ZrCuSiP [P4/nmm], Co substituting for Cu, 1 in 8 by r²SCAN (remark: doubtful) => substitution energy -0.02 eV
Mg2AgInSe4 [#8] by OFR2 (remark: doubtful: it includes the strain energy of another functional's geometry) => formation energy -0.86 eV per atom
Hg2Zn4S3Se3 [#1], neutral mercury vacancy (next to 4 S), 24-atom cell, chemical potentials of the pure elements by HSE (remark: doubtful: it includes the strain energy of another functional's geometry) => formation energy 3.50 eV
Nb6RuPd [#200] by RPA@r2SCAN (remark: doubtful: it includes the strain energy of another functional's geometry) => formation energy -0.19 eV per atom
Sc3InAl4N8 [#6], neutral nitrogen vacancy (site 2 of 8), simulation box of 48 atoms by r²SCAN => net spin moment of the cell 1 μB, largest spin moment on one atom 0.103 μB
WCoPt2 [I4/mmm], (100) surface, 7.5 Å film by BEEF-vdW => net magnetic moment 0.33 μB per atom
PbTe3 [P4/nmm], (100) surface, 11.2 Å film by r²SCAN => surface energy 0.26 J/m²
MnGaGe [P4/nmm], Pb substituting for Ge, 1 in 8 by GGA-PBEsol => density of states within about 0.4 eV of the Fermi level 0.574 states/eV per atom, spin polarisation near the Fermi level -36.74 %, net spin moment of the cell 13.32 μB, largest spin moment on one atom 1.898 μB